DFT results

bare W(110) against amorphous Si3N4 having 4.3 NH2 and 4.3 NH sites per nm², initial uptake of dicarbonyl(methylcyclopentadienyl)(nitrosyl)molybdenum with no inhibitor, precursor at 10 Pa; transition-state theory on optB88-vdW//r2SCAN+rVV10 (no better than guessing on published processes) (remark: r2SCAN+rVV10 missed its lab check on sticking probabilities; first steps on ideal surfaces, not a film's selectivity; one patch of a glass that a learned potential made; the slab has a lower form; this approach missed its lab check on selectivity; uptake on W(110) may be too high); log10 of the uptake rate on W(110) over that on Si3N4 (150 °C) 9.8; log10 of the uptake rate on W(110) over that on Si3N4 (250 °C) 9.0; log10 of the uptake rate on W(110) over that on Si3N4 (350 °C) 8.4